Calculations on massicot (PbO) (under uniaxial strain of +2% in the [010] direction) with r2SCAN+rVV10 yield a threshold energy for strong absorption (10 per micrometer) of 2.975 eV, a reflectance at 589 nm of 22.07 %, a refractive index n (λ = 589 nm) of 2.772, a k at 589 nm of 0.000, a refractive index n (λ = 193 nm) of 1.937 and a k at 193 nm of 1.551. Measurements on unstrained PbO (massicot, Pbcm) find a refractive index of 2.61 (at 589 nm).
With DFT (PBEsol), we obtain for Fe3 Ni1 Si4 (R3, no. 146) an a-axis lattice constant of 6.229 Å, a cell length c of 7.714 Å, a volumetric mass density of 6.507 g cm⁻³ and an avg. NN distance rNN of 2.279 Å.
With PET-OMat-S (machine-learned potential), we obtain for Br1 Co1 La1 Nb2 O7 (P4/mmm, no. 123) (biaxially strained by +1.5% in the (001) plane, cell otherwise fixed) a strain-induced change in total energy of 5.499 meV per atom and an average in-plane stress (tensile positive) of 3.625 GPa.
With EAM (force field), we obtain for Au5 Pt3 (Cmmm, no. 65) (remark: doubtful: it relaxed to a cell whose proportions differ from the given one's by over 8%) a GH of 32.60 GPa, an E_VRH of 92.72 GPa, a Poisson's ratio (Hill) of 0.422, a longitudinal wave velocity of the polycrystalline aggregate of 3.470 km s⁻¹, a transverse acoustic velocity vT in polycrystalline form of 1.273 km s⁻¹ and a θD^el of 170.1 K.
Calculations on Pd1 Sn1 Ti6 (P3, no. 143) with DFT (PBEsol) yield a D(E) averaged from about 0.4 eV below to about 0.4 eV above EF of 1.148 states/eV per atom and an energy relative to the ordered Pm-3 structure of -22.36 meV per atom.
With hybrid DFT (HSE06), we obtain for Pd3 Pt2 Ru1 Si3 (Amm2, no. 38) a volume per atom of 14.2 Å³/atom.
Calculations on C5 Mo1 Si3 W1 (R3m, no. 160) with hybrid DFT (HSE06) (remark: doubtful: it includes the strain energy of another functional's geometry) yield a formation energy of 0.24 eV per atom.
Calculations on Ir4CuAuZn6 (C2/m) (C2/m order) with PET-MAD-S 1.6 (machine-learned potential) yield a volume per atom of 13.6 Å³/atom.